Calculated properties

compound	symmetry	case	functional	work function Φ [eV]
GaZn	Cmcm	(041) facet	r2SCAN meta-GGA	4.18
WOs3	P63/mmc	(10-13) surface	r2SCAN meta-GGA	4.71
Ag8Se	I4/mmm	(101) facet	r2SCAN+rVV10	4.84
Mn4Fe3Al	C2/m	(31-2) surface	r2SCAN meta-GGA	4.53
SrIrGa3	Cmcm	(100) surface	r2SCAN meta-GGA	3.56
Sr2NbO4	I4/mmm	(001) surface	r2SCAN meta-GGA	2.25
Tb2Ir2Pb	C2/c	(11-1) surface	r2SCAN meta-GGA	3.51
PdFe5	Cmmm	(031) facet	r2SCAN meta-GGA	3.94